DFT results

Task: estimate the ωB97X-D3(BJ) result for the precursor complex in the gas-phase ligand metathesis of Ti(CH3)Cl3 with BH3 giving TiHCl3 and BH2CH3 (spin-zero state).
Answer: Ti-C bond length (bond that breaks during the reaction) 2.04 angstrom, Mayer bond order of the Ti–C bond broken in the reaction 1.20, B-H bond length (bond that breaks during the reaction) 1.24 angstrom, Mayer bond order of the B–H bond broken in the reaction 0.72, Ti–H separation for the bond created by the reaction 2.01 angstrom and bond order (Mayer) of the Ti–H bond formed on going from reactants to products 0.24